Simulation summary

Crystal	Symmetry	Case	Theory	Remark	Result	experiment
PtCd5	P-62m, #189	-	DFT-PBEsol	-	electrical resistivity at 300 K 7.8 μΩ·cm	-
corundum-type gallium oxide	-	+4.5% strain along [1-100], no Poisson relaxation	DFT-HSE06	-	calculated bandgap energy 4.04 eV	unstrained Ga2O3 (α, corundum, R-3c): band gap 5.1 eV
ordered Hg0.8Zn0.2S	I-4m2, #119	-	SevenNet-0 (machine-learned potential)	-	elastic constant C44 20.07 GPa; Voigt-Reuss-Hill Poisson ratio ν_VRH 0.375; longitudinal sound velocity vl (polycrystalline) 3.224 km s⁻¹; vt (polycrystal) 1.441 km s⁻¹; elastic Debye temperature θD 164.2 K	-
Li2HgSiS3Te	Cm	-	DFT-HSE06	-	density ρ 4.243 g/cc; mean nearest-neighbour distance 2.304 angstrom; a-axis length 8.128 angstrom; b-axis length 7.937 angstrom; c 6.869 angstrom; β angle of the conventional unit cell 124.5 °	-
Sr5LaMg2Ag4	I4/mmm	-	SevenNet-l3i5 (machine-learned potential)	without LO-TO splitting	ω_max(Γ) 144 cm⁻¹	-
PdSnBi2	Cmmm, #65	-	optB88-vdW	doubtful	average electron speed at the Fermi level 7.923 10⁵ m/s	-
CrRu3	Pm-3m, #221	-	DFT-PBEsol	-	density of states within about 0.2 eV of the Fermi energy 1.049 states/eV per atom; average electron speed at the Fermi level 4.476 10⁵ m/s	-
MoPt2Au2	P-3m1, #164	+2% strain along [1-100], no Poisson relaxation	DFT-PBEsol	without LO-TO splitting	ω_max(Γ) 228 cm⁻¹	-
Ti2PdSi2	P4/mbm, #127	-	DFT-r2SCAN	doubtful	ρph(300 K) in the ab plane 51.79 μΩ·cm; c-axis ρe-ph at 300 K 86.57 μΩ·cm; electron-phonon mass enhancement parameter λ 0.275; electron mean free path λ (300 K) 5.107 nm	-
HfAg5	P4/mmm, #123	-	HISS	-	lowest zone-centre optic mode frequency (negative when imaginary) 50.89 cm⁻¹	-
cesium hexachloroantimonate (CsSbCl6)	R-3, #148	(0001) plane strained biaxially by -2.4%	DFT-PBEsol	without LO-TO splitting	ω_max(Γ) 321 cm⁻¹	-
Hf2VN3	Immm	-	DFT-HSE06	-	ΔEf -1.70 eV per atom	-
ordered CdI0.5Cl1.5	Cm, #8	-	DFT (LDA)	-	calculated bandgap energy 2.00 eV	-
AgBi3S6	P-1, #2	-	PET-OMAD-S (machine-learned potential)	-	V/N 24.1 Å³ per atom	-
BaRu2Sb2	I4/mmm, #139	-	PBEsol+SOC	-	density of states within about 0.2 eV of the Fermi energy 0.387 states/eV per atom	-
CaSrAgGa	F-43m, #216	-	DFT-PBEsol	-	bulk modulus K 38 GPa	-
titanium diselenide (TiSe2)	Pbcn, #60	-2.4% (001) biaxial strain, out-of-plane dimension fixed	DFT-PBEsol	-	strain energy 12.46 meV atom⁻¹; average in-plane stress (tensile positive) -4.209 GPa	-
MnP-type nickel germanide	-	[010] axis strained uniaxially by +3%	r2SCAN+rVV10	doubtful	strain energy 3.986 meV atom⁻¹	-
AgLi2PS4	I-42m, #121	-	M06-2X	-	calculated direct band gap 6.247 eV	-
KLaTi2O6	C2/m	+1% uniaxial strain along [010]	CAM-B3LYP+SOC	-	calculated bandgap energy 8.26 eV	-
cobalt monosilicide (CoSi)	Pnma, #62	(001) plane strained biaxially by -2.4%	SG4	-	V/N 10.9 Å³ per atom	-
CaTaNbO6	Cm, #8	-	DFT-PBEsol	-	lowest zone-centre optic mode frequency (negative when imaginary) 126.5 cm⁻¹; ⟨ε∞⟩ 4.146; directionally averaged long-wavelength refractive index 2.036	-
Cs2AuAs	Cmcm	-	DFT-PBEsol	-	harmonic average of the effective mass of holes over crystal directions 0.805 m0; VRH shear modulus G 6.06 GPa; VRH-averaged elastic modulus E 16.31 GPa; Voigt-Reuss-Hill Poisson ratio ν_VRH 0.346; longitudinal sound velocity vl (polycrystalline) 2.009 km s⁻¹	-
NbMo4Si	Amm2, #38	-	DFT-HSE06	-	lowest zone-centre optic mode frequency (negative when imaginary) 113.5 cm⁻¹	-